Relaxed structures from a DFT study of the aqueous cleavage of the Si-O bond of Si(OH)-O at a corner of the cube Si8O12, whose other corners bear H (a cluster model of SiO2) by HF with H3O⁺; 3 further explicit waters, its parts already together

They can include metastable forms and fragments. Learned potentials proposed many of the starting structures.

The reactants' complex (1 F, 18 H, 17 O and 8 Si atoms, charge +1, singlet), relaxed in B3LYP-D4 in a continuum of water:
44
pbc="F F F"
O 0.459 -1.577 2.754
Si -0.103 -0.38 1.796
O 1.189 0.182 0.996
Si 1.777 1.17 -0.162
O 1.054 0.777 -1.584
Si -0.354 0.903 -2.426
O -0.909 2.426 -2.316
Si -1.679 3.613 -1.502
O -0.646 4.238 -0.402
Si 0.437 3.885 0.766
O 1.426 2.708 0.218
O -0.359 3.339 2.081
Si -1.429 2.293 2.729
O -2.791 2.298 1.835
Si -3.567 2 0.431
O -2.963 2.978 -0.726
O -3.314 0.447 0.002
Si -2.246 -0.692 -0.478
O -1.436 -0.121 -1.773
O -1.192 -0.95 0.742
O -0.776 0.794 2.688
F 0.32 -4.712 0.198
O 2.103 -1.881 -2.136
O 3.591 -2.429 0.092
O -0.172 -3.169 -1.523
O 1.986 -3.484 1.692
H -0.114 -1.967 3.434
H 3.218 0.981 -0.289
H -0.102 0.549 -3.82
H -2.115 4.656 -2.425
H 1.21 5.075 1.108
H -1.726 2.665 4.108
H -4.998 2.244 0.593
H -2.956 -1.92 -0.81
H 0.088 -4.026 -0.605
H 2.533 -2.107 -2.977
H 1.448 -2.77 2.142
H 1.904 -0.928 -2.187
H 3.098 -2.184 -0.732
H 2.669 -3.012 1.035
H -0.533 -3.598 -2.315
H 0.661 -2.701 -1.807
H 1.339 -4.01 1.124
H 3.97 -1.603 0.432

The products' complex (1 F, 18 H, 17 O and 8 Si atoms, charge +1, singlet), relaxed in B3LYP-D4 in a continuum of water:
44
pbc="F F F"
O 0.78 3.03 0.154
Si 1.008 1.855 1.232
O 2.389 1.058 0.987
Si 3.265 -0.293 1.286
O 2.54 -1.113 2.494
Si 1.34 -2.079 3.028
O 1.266 -3.408 2.085
Si 0.82 -3.976 0.621
O 1.818 -3.367 -0.515
Si 2.521 -2.066 -1.202
O 3.298 -1.204 -0.059
O 1.366 -1.127 -1.86
Si -0.136 -0.836 -2.417
O -1.24 -1.674 -1.563
Si -1.767 -2.354 -0.184
O -0.702 -3.476 0.315
O -1.906 -1.185 0.962
Si -1.1 -0.315 2.088
O -0.076 -1.274 2.91
O -0.241 0.832 1.307
O -0.482 0.75 -2.208
F 1.089 2.589 2.656
O -1.836 3.915 -0.022
O -2.658 1.963 -1.428
O -4.164 0.413 -0.035
O 1.389 2.647 -2.403
H -1.921 4.775 -0.463
H 4.626 0.073 1.669
H 1.585 -2.462 4.415
H 0.882 -5.434 0.614
H 3.48 -2.503 -2.214
H -0.231 -1.232 -3.825
H -3.078 -2.959 -0.398
H -2.071 0.288 2.998
H -0.869 3.747 0.056
H 1.22 3.393 -3.002
H -4.743 0.883 0.587
H -3.245 1.353 -0.852
H -2.348 2.77 -0.859
H -1.834 1.454 -1.715
H 2.292 2.349 -2.599
H -3.601 -0.16 0.517
H 1.056 2.919 -0.798
H 0.218 1.441 -2.361

An intermediate (1 F, 18 H, 17 O and 8 Si atoms, charge +1, singlet), relaxed in B3LYP-D4 in a continuum of water:
44
pbc="F F F"
O 1.99 -1.781 1.84
Si 0.819 -1.247 0.731
O -0.422 -1.606 1.874
Si -1.998 -1.669 2.155
O -2.646 -0.16 2.218
Si -3.003 1.25 1.498
O -4.032 0.986 0.254
Si -4.179 0.25 -1.195
O -4.212 -1.365 -0.972
Si -3.37 -2.693 -0.523
O -2.799 -2.492 0.983
O -2.125 -2.891 -1.562
Si -0.612 -2.329 -1.848
O -0.73 -0.85 -2.539
Si -1.325 0.663 -2.548
O -2.892 0.639 -2.116
O -0.478 1.575 -1.475
Si -0.21 1.712 0.15
O -1.642 1.924 0.899
O 0.516 0.379 0.676
O 0.17 -2.217 -0.444
F 2.218 -0.999 -0.342
O 3.684 1.921 1.551
O 4.119 -0.569 2.23
O 3.468 1.105 -0.94
O 2.08 2.471 -2.577
H 4.389 2.545 1.797
H -2.266 -2.327 3.437
H -3.629 2.162 2.453
H -5.412 0.684 -1.847
H -4.248 -3.86 -0.583
H 0.059 -3.24 -2.775
H -1.174 1.252 -3.877
H 0.626 2.89 0.372
H 2.865 2.282 1.932
H 3.968 0.408 1.994
H 3.557 1.564 -0.05
H 2.218 3.43 -2.517
H 4.822 -0.909 1.646
H 3.221 -1.113 2.037
H 2.92 1.696 -1.59
H 2.947 0.258 -0.751
H 1.604 -2.056 2.687
H 1.143 2.327 -2.342

An intermediate (1 F, 18 H, 17 O and 8 Si atoms, charge +1, singlet), relaxed in B3LYP-D4 in a continuum of water:
44
pbc="F F F"
O -2.201 1.228 -1.47
Si -1.395 0.583 0.184
O -0.636 2.026 0.3
Si 0.635 2.979 -0.025
O 1.565 2.259 -1.159
Si 2.6 1.058 -1.546
O 3.708 0.905 -0.359
Si 4.058 0.433 1.163
O 3.358 1.468 2.212
Si 2.049 2.344 2.641
O 1.515 3.173 1.339
O 0.869 1.339 3.139
Si 0.075 -0.079 2.971
O 1.182 -1.27 2.752
Si 2.128 -1.985 1.633
O 3.459 -1.065 1.404
O 1.31 -2.105 0.228
Si 0.674 -1.393 -1.096
O 1.77 -0.336 -1.691
O -0.683 -0.593 -0.719
O -0.92 -0.066 1.7
F -2.961 0.441 0.604
O -2.721 -2.987 -0.957
O -3.766 -0.92 -2.134
O -0.646 1.715 -3.548
O -2.092 -2.639 1.43
H -2.829 0.544 -1.813
H 0.199 4.287 -0.508
H 3.268 1.372 -2.807
H 5.505 0.426 1.362
H 2.407 3.275 3.708
H -0.663 -0.352 4.206
H 2.526 -3.314 2.091
H 0.386 -2.414 -2.1
H -3.798 -1.089 -3.091
H -1.568 1.418 -2.226
H -3.356 -3.724 -1.009
H -3.15 -2.168 -1.391
H -4.692 -0.782 -1.87
H -2.481 -2.812 0.065
H 0.064 2.354 -3.375
H -0.189 0.912 -3.847
H -2.864 -2.696 2.016
H -1.702 -1.751 1.591
